* SrPd4Si2 (P4_2/mnm), neutral palladium monovacancy, 28 atoms per supercell: DFT (PBEsol) DOS within ~0.4 eV of EF 0.450 states/eV per atom
* FeAlGe (P4_2/mmc), nickel incorporated on the iron sublattice, on 1 of 8 sublattice sites: DFT (PBEsol) DOS within ~0.4 eV of EF 0.621 states/eV per atom
* PtSbS (P2_13), bromine incorporated on the sulfur sublattice, on 1 of 8 sublattice sites: r2SCAN meta-GGA DOS within ~0.4 eV of EF 0.372 states/eV per atom
* Ti3NbSi2 (Fmm2): HSE06 hybrid DFT DOS within ~0.4 eV of EF 0.411 states/eV per atom
* Ti8C4N3O (R-3m), Cl substituting for C (site 1 of 2), 1 in 8: AM05 DOS within ~0.4 eV of EF 0.375 states/eV per atom
* Ni12AgSn3 (P4/mmm): optB88-vdW DOS within ~0.4 eV of EF 1.096 states/eV per atom, spin polarisation near the Fermi level -19.49 %, maximum local spin moment 0.416 μ_B
* permingeatite (Cu3SbSe4), molybdenum incorporated on the copper sublattice (site 1 of 2), 6.67% Mo substitution: r2SCAN+D3(BJ)-ATM DOS within ~0.4 eV of EF 0.367 states/eV per atom
* infinite-layer BaCuO2, neutral oxygen monovacancy, 32 atoms per supercell: GAM DOS within ~0.4 eV of EF 0.225 states/eV per atom
* TaW2Mo5 (I4/mmm): r2SCAN meta-GGA DOS within ~0.4 eV of EF 0.459 states/eV per atom
* MgAg2Cu (I-4m2), neutral Mg vacancy, 36-atom cell: DFT (PBEsol) DOS within ~0.4 eV of EF 0.301 states/eV per atom
* Ni10PbSiAs2 (I4/mmm): r2SCAN meta-GGA DOS within ~0.4 eV of EF 0.542 states/eV per atom
* Mg3HfTi2Pd6 (Cmmm): DFT (PBEsol) DOS within ~0.4 eV of EF 0.856 states/eV per atom, highest Γ-point phonon frequency of the simulation cell 267.4 cm⁻¹